Computed values

Sr₅CaMg₄ (P4/mmm) by PET-OMat-S (machine-learned potential) → formation energy -0.03 eV/atom
CaMgS₂ (Pmmn) by r2SCAN → transverse speed of sound in a polycrystal 2.709 km/s, elastic Debye temperature 326.5 K
Rb₂CuCl₃ (I4/mmm) by r2SCAN → formation energy -1.49 eV/atom
RuIn3 (P42/mnm), +3% biaxial strain in the (110) plane by PBEsol+DMFT → largest lasting moment of a d shell in the paramagnet 0.074 μB, largest instantaneous moment of a d shell 1.463 μB